{"compound": "α-cristobalite SiO2(101) with 4.9 single silanols per nm²", "system": "C atom (in a molecule with no bond to the surface; bonded to 2 H, N and C) of intact adsorbed HNEtMe, coverage 0.61 per nm²", "method": "r2SCAN ΔSCF on r2SCAN+rVV10 geometries", "remark": "its lab check passed, but had no case like this; at best metastable, as a reacted form is lower", "binding energy Eb of the carbon 1s level with respect to the vacuum level of the surface without adsorbates (calibrated to one measured line) [eV]": 291.63}
{"compound": "baddeleyite-type HfO2", "system": "Hg incorporated on the Hf sublattice, charge -3, spin 1/2, about C1 symmetry, nucleus: O with 3 Hf at 2.07 to 2.16 Å, 2.64 Å from the atom with the most spin", "method": "DD-PBE0 on HSE06 geometries", "remark": "this charge is never the stable one", "¹⁷O Fermi contact term [MHz]": -46.7, "anisotropic part b of the ¹⁷O hyperfine interaction (A∥ = a_iso + 2b) [MHz]": -4.84, "¹⁷O nuclear quadrupole coupling e²Qq/h [MHz]": 0.60, "Voronoi atomic spin population ρ [electrons]": 0.051}
{"compound": "the reaction Ir(CH2CHCH2)(CO)3(g) + 19/4 O2(g) → Ir(s) + 6 CO2(g) + 2 H2(g) + 1/2 H2O(g)", "method": "optB88-vdW//rev-vdW-DF2", "remark": "this method missed its lab check, putting depositions too far uphill", "reaction energy without zero-point or thermal corrections [eV]": -20.81, "reaction free energy at 200 °C with each gas at 1 bar [eV]": -22.18, "reaction free energy at 300 °C with each gas at 1 bar [eV]": -22.43, "reaction free energy at 400 °C with each gas at 1 bar [eV]": -22.68}
{"compound": "PH2 adsorbed on the Rh(100) surface", "method": "rev-vdW-DF2", "total net Bader charge summed over the adsorbate atoms [e]": 0.15, "change in work function due to adsorption of one adsorbate per 1.16 nm² [eV]": -0.30, "wavenumber of the stiffest harmonic adsorbate mode [1/cm]": 2317}
{"compound": "Ru(0001), with a quarter layer of O in hcp hollows (2×2)", "system": "C atom (bonded to 2 H, C and Zn; C-C 1.52 Å, C-Zn 1.95 Å) of intact adsorbed ZnEt2, coverage 0.57 per nm²", "method": "RPBE ΔSCF on r2SCAN+rVV10 geometries", "remark": "its lab check passed, but had no case like this; at best metastable, as a reacted form is lower", "EB(C 1s) (EF = 0, calibrated to one experimental line) [eV]": 283.28}
{"compound": "sapphire (Al2O3)", "system": "Ge–Zn defect pair (Ge_Al–Zn_Al), charge 0, atom: O with 2 Al at 1.84 to 1.86 Å, 1 Ge at 1.91 Å and 1 Zn at 2.26 Å, 1.9 Å from the defect", "method": "r2SCAN ΔSCF", "remark": "such values missed their lab check", "O 1s binding energy shift with respect to the pristine bulk [eV]": -0.16, "initial-state term of ΔEB(O 1s) (defective minus perfect crystal) [eV]": 0.16, "final-state contribution to the O 1s core-level shift relative to the perfect crystal [eV]": -0.32}
{"compound": "the aqueous cleavage of the Si-O bond of Si(OH)3-OSiH3 (a cluster model of SiO2) by HF2⁻", "system": "6 further explicit waters, etchant at 1 mol/L, associative path", "method": "ωB97M-V/C-PCM//B3LYP-D4", "remark": "this method missed its lab check", "G_rel of the reactant complex (RC) at 25 °C, with the infinitely separated reactants set to zero [kJ mol⁻¹]": 4.8, "Gibbs energy of activation Δ‡G for TS1 measured from the isolated reactants (formation of the Si-F bond, 25 °C) [kJ mol⁻¹]": 60.8, "free energy ΔG of the reaction intermediate referenced to infinitely separated reactants (adduct, 25 °C) [kJ mol⁻¹]": 34.8, "Gibbs free energy of TS2 (Si–O bond cleavage with H transfer) relative to the separated reactants at 25 °C [kJ mol⁻¹]": 46.0, "ΔG of the product complex vs. separated reactants (25 °C) [kJ mol⁻¹]": 11.6}
{"compound": "beta-Ga2O3", "space_group": "C2/m", "system": "Ca on Ga's site next to Ti on Ga's site, charge +1, spin 1/2, on the Ga site with 6 O at a mean 2.00 Å and the Ga site with 6 O at a mean 2.00 Å, about C1 symmetry, nucleus: Ga with 6 O at 1.94 to 2.08 Å, 4.39 Å from the atom with the most spin", "method": "DD-PBE0 on HSE06 geometries", "CQ(⁶⁹Ga) [MHz]": 12.4, "Voronoi atomic spin population ρ [electrons]": 0.000}
{"compound": "4H-SiC", "space_group": "P63mc", "system": "vacancy of Si next to interstitial H, in its lowest form at each charge", "method": "DD-r2SCAN", "remark": "not checked against measurements", "lowest principal value of the force dipole tensor at defect charge q = 0 (positive when it dilates the crystal) [eV]": 3.9, "middle principal value of the elastic dipole tensor Pij at q = 0 (positive = expands the crystal) [eV]": 6.3, "maximum eigenvalue of the elastic dipole tensor Pij for q = 0 (positive = expansive) [eV]": 7.1}
{"compound": "reaction Cu(hfac)(cod)* → Cu(cyclo[CCH2CH2CHCHCH2CH2CH])(hfac)* + H* on Al-terminated θ-CuAl2(001) precovered with 15.9 Al per nm²", "system": "1.83 nm² cell, cod: 1,5-cyclooctadiene, hfac: hexafluoroacetylacetonate", "method": "RPBE//rev-vdW-DF2", "remark": "the surface itself rearranges", "activation barrier relative to the adsorbed reactant [eV]": 1.94, "apparent activation barrier, referenced to the gas-phase reactant [eV]": 1.07}
{"compound": "decomposition of surface-bound HCOOH to surface-bound COOH and H on Mo(110) with 2.7 coadsorbed N(CH3)2 per nm²", "system": "lateral cell area: 1.12 nm²", "method": "optB88-vdW//rev-vdW-DF2", "remark": "the same calculation in rev-vdW-DF2 missed its lab check on clean surfaces' barriers; any barrier to entering the layer is left out", "apparent activation barrier, referenced to the gas-phase reactant [eV]": -1.22}
{"compound": "clean rutile SnO2(110) surface after O → 2 Br exchange at 2.3 O sites per nm²", "system": "A = 1.29 nm² per surface cell", "method": "RPBE//r2SCAN+rVV10", "remark": "sensitive to the slab's thickness", "vacuum-level shift ΔE_vac from the unmodified surface, with the slab-interior potential as reference [eV]": 0.15}
{"compound": "amorphous Si2N2O terminated with 1.7 NH2, 3.4 OH and 3.4 NH groups per nm²", "system": "etch step (*N)(*O)2SiF + HF(g) + HF(g) → (*N)(*O)SiF2 + *OH + HF(g) (HF breaking the Si-O back bond, with a second HF as the proton's relay), at the Si initially bonded to F (1.59 Å), O (1.62 Å), O (1.62 Å) and N (1.70 Å), breaking its 1.62 Å bond, 1.18 nm² cell", "method": "r2SCAN+rVV10", "remark": "this method missed its lab check on barriers; its edge-sharing tetrahedra may be unusually reactive; one patch of a glass that a learned potential made; one site of one small amorphous model; the surface is metastable, as it has a lower form", "activation energy Ea with respect to the adsorbed reactant state [eV]": 1.08, "energy of the transition state with respect to the infinitely separated reactants [eV]": -0.46, "Ea,rev (from adsorbed products) [eV]": 0.71}
{"compound": "NiSi", "space_group": "Pnma, #62", "system": "C interstitial defect, P_CH4 = P_H2 = 1 bar, solid solution only, compounds not considered", "method": "r2SCAN+rVV10 on rescaled r2SCAN geometries", "remark": "not checked against measurements", "log10 of the equilibrium concentration of dissolved C in atoms per host atom at 100 °C": -48.9, "log10 of the equilibrium concentration of dissolved C in atoms per host atom at 400 °C": -24.8, "log10 of the equilibrium concentration of dissolved C in atoms per host atom at 800 °C": -13.3}
{"compound": "interstitial H at the metastable form of the coincidence interface of Si-terminated NiSi2(111) with O-terminated α-quartz SiO2(0001)", "system": "one solute atom per 0.88 nm², matched at 7:4 surface cells, rotated by 19.1°, SiO2 strained by 2.4% and 2.4%", "method": "RPBE", "remark": "the same calculation in r2SCAN missed its lab check; an idealized interface, with no sites tried inside the SiO2; the partner has distorted; the clean interface may be only metastable; may depend strongly on the coverage; the conductor would break within itself first; the fracture surfaces are metastable; the bare oxygen-rich face may have a lower form", "change in Griffith work of interfacial separation per solute atom (Rice-Wang, negative if embrittling), solute on the NiSi2 fracture surface [eV]": -0.46}
{"compound": "hydrogen-passivated Si(111) surface with one H per outermost Si atom", "system": "O atom (in ClOS; bonded to S, and to Si of the surface) of reacted SOCl2 (split into ClOS (on Si) and Cl (on Si)), at a coverage of 0.87/nm²", "method": "r2SCAN ΔSCF on r2SCAN+rVV10 geometries", "remark": "its lab check passed, but had no case like this; other products may be lower", "binding energy Eb of the oxygen 1s level with respect to the vacuum level of the surface without adsorbates (calibrated to one measured line) [eV]": 536.74}
{"compound": "silicon monovacancy near the interface of SiO2 with the (111) face of silicon", "system": "8.0 Å into the Si from interface 1, at a site bonded to 4 Si", "method": "TASK", "remark": "one site in one model; a metastable level in HSE06; a nearby site is lower; a lower state of another sort isn't counted; the same calculation in HSE06 missed its lab check", "defect level (0/-1) above EV of silicon [eV]": 0.76, "defect level (-1/-2) above EV of silicon [eV]": 0.73}
{"compound": "InF3(01-12)", "system": "ligand transfer F* + AlCl3 → Cl* + AlFCl2, which hands Cl to a top In atom (originally bonded to 6 F), 1.17 nm² cell", "method": "r2SCAN+rVV10", "remark": "not checked against measurements", "energy of adsorption before the reaction step (negative if bound) [eV]": -2.53, "energy of the separated products relative to the separated reactants [eV]": -0.55, "reaction energy from the separated reactants to the adsorbed products, before desorption [eV]": -2.04, "desorption energy of the volatile product [eV]": 1.49}
{"compound": "the gas-phase ligand exchange HfHI3 + BH3 → HfH2I2 + BH2I", "method": "PBE0-D3(BJ)//ωB97X-D3(BJ)", "remark": "not checked against measurements", "heat of reaction ΔH at 298 K [kJ mol⁻¹]": 122.4}
{"compound": "borosilicate glass with four B to 15 Si (modelled as Si30B8O72)", "system": "reaction Si-O + H2 → Si-H + H-O of one molecule with one Si-O bond, at one 1.63 Å bond picked for a low transition state and for a low product, with the attacked Si bonded to 4 O, and the leaving O to 1 B and 1 Si at an angle of 137° to the bond, with the molecule beside it, before it reacts", "method": "r2SCAN+rVV10", "remark": "the glass is a bond-switching model", "Si–O distance (attacked atom to leaving atom) [Å]": 1.63, "Si–H attack distance (target atom to the attacking atom of the molecule) [Å]": 3.02, "internuclear distance r between the attacking and transferred H atoms of the molecule [Å]": 0.74, "d(O_leaving–H_transferred) [Å]": 2.52}